DFT results

Ca7Sc16TiSe32 (space group #12); HSEsol (remark: the magnetic order is undecided); largest atomic moment: 1.50 μB; magnetisation: 0.02 T
Sr3CaIr2O9 (space group #14); DFT (r2SCAN) (remark: the magnetic order is undecided); largest atomic moment: 0.82 μB; magnetisation: 0.24 T; size of the spin polarisation at Fermi level: 100 %; lead of parallel spins over the best other order: 2 meV per magnetic atom
Ca12Fe8Zr7Si5O48 (space group #2); r2SCAN+U; largest atomic moment: 3.78 μB; magnetisation: 0.00 T; lead of parallel spins over the best other order: -14.6 meV per magnetic atom
Gd3LuMo6O24 (space group #1); DFT (r2SCAN) (remark: the magnetic order is undecided); largest atomic moment: 6.89 μB; magnetisation: 0.53 T; lead of parallel spins over the best other order: 0.0 meV per magnetic atom
Bi7FeGa16S32 (space group I4); DFT (r2SCAN); largest atomic moment: 3.30 μB; magnetisation: 0.03 T
BiMnO(AsO4) (space group P-1); r2SCAN+U; largest atomic moment: 4.22 μB; magnetisation: 0.00 T; lead of parallel spins over the best other order: -4 meV per magnetic atom
Na15Ba12MoAs16 (space group #1); r2SCANh (remark: the magnetic order is undecided); largest atomic moment: 0.72 μB; magnetisation: 0.01 T
MnNb3Se8 (space group #187); r2SCAN+rVV10; largest atomic moment: 3.21 μB; magnetisation: 0.11 T; size of the spin polarisation at Fermi level: 70 %; lead of parallel spins over the best other order: -28 meV per magnetic atom
TaBe8Sn7As16 (space group #82); r2SCANh; largest atomic moment: 0.48 μB; magnetisation: 0.02 T
hcp thulium (space group #194); DFT (r2SCAN) (remark: 4f moments left out); largest atomic moment: 0.34 μB; magnetisation: 0.23 T; size of the spin polarisation at Fermi level: 4 %; lead of parallel spins over the best other order: 9 meV per magnetic atom; vs expt.: ordered moment 7 μB (hexagonal, for Tm, neutron diffraction), saturation magnetisation 2.766 T (extrapolated to 0 K)
La4Co3FeO12 (space group #2); r2SCAN+U; largest atomic moment: 3.88 μB; magnetisation: 0.45 T; lead of parallel spins over the best other order: 24 meV per magnetic atom
PaMnSi2 (space group #62); r2SCAN+rVV10; largest atomic moment: 2.55 μB; magnetisation: 0.00 T; size of the spin polarisation at Fermi level: 0.00 %; lead of parallel spins over the best other order: -20 meV per magnetic atom